The F–vacancy complex (FO–VGe) in alpha-quartz germania (#152) (0 charge state, S = 1/2, symmetry close to C1) was studied in PBEsol on HSE06 geometries, where its total spin population on the F atoms equals 0.00 electrons, its total spin population on the Ge atoms equals 0.00 electrons and its total spin population on the O atoms equals 1.00 electrons. The F–Ti complex (FO–TiHf) in monoclinic hafnia (charge state -1, S = 1, O site with 3 Hf neighbors at 2.08 Å on average, approximate C1 symmetry) was studied in HSE06, where its total spin population on the F atoms equals 0.04 electrons, its total spin population on the Hf atoms equals 0.08 electrons, its total spin population on the O atoms equals 0.23 electrons and its total spin population on the Ti atoms equals 1.65 electrons. Within r2SCAN on HSE06 geometries, the F–F complex (FO–FO) in baddeleyite (zirconium dioxide) (S = 1/2 center of charge +1 and roughly C1 symmetry, on one O site coordinated by 3 Zr at 2.09 Å on average and another by 3 Zr at 2.09 Å on average) is found to have a total spin population on the F atoms of 0.05 electrons, a total spin population on the O atoms of 0.25 electrons and a total spin population on the Zr atoms of 0.69 electrons. F on O's site next to W on Hf's site in HfZrO4 (Pc) (polar orthorhombic phase, Hf and Zr in alternate (001) planes, charge +1, spin 1, on the O site with 2 Hf and 1 Zr at a mean 2.11 Å, about C1 symmetry) was studied in PBEsol on HSE06 geometries, where its total spin population on the F atoms equals 0.06 electrons, its total spin population on the Hf atoms equals 0.04 electrons, its total spin population on the O atoms equals 0.42 electrons, its total spin population on the W atoms equals 1.40 electrons and its total spin population on the Zr atoms equals 0.08 electrons.